We ran r²SCAN (our DFT code, on VASP's structure) on the B impurity occupying Si site 5 in layer 1 of an amorphous Ti0.50Si0.50 contact to Si (1 Ti and 4 Si neighbors, wide sample 6) and found that its segregation energy relative to the bulk is -0.6 eV and its change in electron Schottky barrier height is 0.099 eV.

When P for Ge in the film (site 6, with 7 Ti and 2 Si as neighbours) at a contact of amorphous Ti0.62(Si,Ge)0.38 on Si0.5Ge0.5, sample 4 is calculated with HSE06 + SOC, the segregation energy relative to the bulk is -1.94 eV and the change in electron Schottky barrier height is -0.02 eV.

We ran HSE06 + SOC on Se for Si in plane 4 (site 2, with 3 Ge and 1 Si as neighbours) at a contact of amorphous Ti0.33(Si,Ge)0.67 on Si0.5Ge0.5, sample 4 and found that its segregation energy relative to the bulk is -0.44 eV and its change in electron Schottky barrier height is -0.574 eV.

When Al_Si at the a-Ti0.50Si0.50/Si contact (plane 3, site 2, 4 Si neighbours, sample 1) is calculated with HSE06 + SOC, the segregation energy relative to the bulk is -0.69 eV and the change in electron Schottky barrier height is 0.400 eV.

We ran HSE06 + SOC on As for Si in plane 4 (site 3, with 4 Si as neighbours) at a contact of amorphous Ti0.50Si0.50 on Si, sample 7 and found that its segregation energy relative to the bulk is -0.44 eV and its change in electron Schottky barrier height is -0.660 eV.

We ran HSE06 + SOC on the Ga impurity occupying Si site 6 in layer 2 of an amorphous Ti0.50Si0.50 contact to Si (2 Ti and 4 Si neighbors, wide sample 3) and found that its segregation energy relative to the bulk is -1.33 eV and its change in electron Schottky barrier height is 0.069 eV.

When C for Si in the film (site 7, with 7 Ti and 2 Si as neighbours) at a contact of amorphous Ti0.62Si0.38 on Si, sample 1 is calculated with r²SCAN (our DFT code, on VASP's structure), the segregation energy relative to the bulk is -0.01 eV and the change in electron Schottky barrier height is -0.108 eV.

We ran HSE06 (VASP, unrelaxed, k points: 2, spin: True) on P for Si in plane 1 (site 3, with 6 Ti and 2 Si as neighbours) at a contact of amorphous Ti0.50Si0.50 on Si, sample 11 and found that its segregation energy relative to the bulk is -0.96 eV and its change in electron Schottky barrier height is -0.075 eV.

When Sb for Si in plane 5 (site 1, with 4 Si as neighbours) at a contact of amorphous Ti0.50Si0.50 on Si, sample 14 is calculated with HSE06 + SOC, the segregation energy relative to the bulk is -0.19 eV and the change in electron Schottky barrier height is -0.810 eV.

When B for Ge in the film (site 3, with 4 Ti and 3 Si as neighbours) at a contact of amorphous Ti0.50(Si,Ge)0.50 on Si0.5Ge0.5, wide sample 3 is calculated with HSE06 (VASP, unrelaxed), the segregation energy relative to the bulk is -1.15 eV and the change in electron Schottky barrier height is 0.045 eV.

When the gallium dopant replacing germanium at site 3 of atomic plane 4 (coordinated by 1 Ge and 3 Si) at the interface between Si0.5Ge0.5 and amorphous Ti0.50(Si,Ge)0.50, sample 4 is calculated with HSE06 + SOC, the segregation energy relative to the bulk is -0.54 eV and the change in electron Schottky barrier height is 0.549 eV.

We ran r²SCAN (VASP, unrelaxed) on the arsenic dopant replacing germanium at site 3 of atomic plane 4 (coordinated by 1 Ge and 3 Si) at the interface between Si0.5Ge0.5 and amorphous Ti0.50(Si,Ge)0.50, sample 2 and found that its segregation energy relative to the bulk is -0.3 eV and its change in electron Schottky barrier height is -0.415 eV.

We ran HSE06 + SOC on In for Si in plane 4 (site 4, with 4 Si as neighbours) at a contact of amorphous Ti0.50Si0.50 on Si, sample 9 and found that its segregation energy relative to the bulk is -1.18 eV and its change in electron Schottky barrier height is 0.620 eV.

We ran r²SCAN (VASP, relaxed) on the antimony dopant replacing germanium at site 3 of atomic plane 4 (coordinated by 1 Ge and 3 Si) at the interface between Si0.5Ge0.5 and amorphous Ti0.50(Si,Ge)0.50, sample 6 and found that its segregation energy relative to the bulk is -0.49 eV, its change in electron Schottky barrier height is -0.607 eV and its excess volume introduced by the dopant is 7.87 Å3.

We ran r²SCAN (VASP, relaxed, k points: 3) on S substituting for Si in plane 1 (site 3, 2 Ti, 2 Ge and 1 Si neighbors) of the amorphous Ti0.50(Si,Ge)0.50/Si0.5Ge0.5 interface (wide sample 3) and found that its segregation energy relative to the bulk is -2.82 eV, its change in electron Schottky barrier height is 0.009 eV and its excess volume introduced by the dopant is 2.61 Å3.

We ran r²SCAN (VASP, unrelaxed, spin orbit: False) on the Sn impurity occupying Si site 2 in layer 1 of an amorphous Ti0.50Si0.50 contact to Si (1 Ti and 4 Si neighbors, wide sample 9) and found that its segregation energy relative to the bulk is 0.02 eV and its change in electron Schottky barrier height is -0.011 eV.